First-principles data

SOGGA predicts that a neutral vacant iridium site (site 1 of 3) in La₂Ir₄CuSi₃ (P4̄m2, No. 115) (30-atom cell, chemical potentials of the pure elements) (remark: doubtful: it includes the strain energy of another functional's geometry) has a formation enthalpy of 2.95 eV.

DFT-PBEsol gives Sn4GeSe5 (I4) an incompressibility of 50 GPa.

DFT-r2SCAN gives Ti₃Ta₂NbGeSi₂ (Amm2, No. 38) a N(E) within ~0.4 eV of EF of 0.737 states/eV per atom, a VRH shear modulus G of 93.52 GPa, a Hill-averaged Young's modulus of 239.5 GPa, a mixing energy relative to Ti₃Nb₃GeSi₂ and Ti₃Ta₃GeSi₂ in the P6̄2m structure of -0.118 meV/atom, a Poisson's ratio from the Hill-averaged bulk and shear moduli of 0.280 and a longitudinal wave speed cL in a polycrystal of 6.031 km s⁻¹.

DFT-PBEsol gives a thin film exposing the (100) face of TiPd (with a thickness of about 11 Å) a N(E) within ~0.2 eV of EF of 1.387 states/eV per atom.